r2SCAN+rVV10 run on one molecule of CH4 on a suspended single-layer h-BN nanosheet with a V6 pore (one hexagon removed) whose 6 edge atoms are each decorated with one H, in its physisorption well on the way in finished: longest C-H bond length in the molecule = 1.090 Å, maximum displacement of the membrane atoms = 0.25 Å, total spin magnetic moment = 0.00 Bohr magnetons